r2SCAN meta-GGA gives one He atom captured by the Al monovacancy in CoAl (Pm-3m) (remark: not checked against measurements; run without spin, though r2SCAN would give the crystal moments) a log10 of the vacancies per host atom needed to trap half of the He (100 °C) of -51.8, a log10 of the vacancies per host atom needed to trap half of the He (400 °C) of -28.6 and a log10 of the vacancies per host atom needed to trap half of the He (800 °C) of -17.9.
r2SCAN meta-GGA gives He trapped at a vacancy of Ni in Ni3Si (Pm-3m) (remark: not checked against measurements) a log10 of the vacancies per host atom needed to trap half of the He (100 °C) of -39.8, a log10 of the vacancies per host atom needed to trap half of the He (400 °C) of -22.0 and a log10 of the vacancies per host atom needed to trap half of the He (800 °C) of -13.7.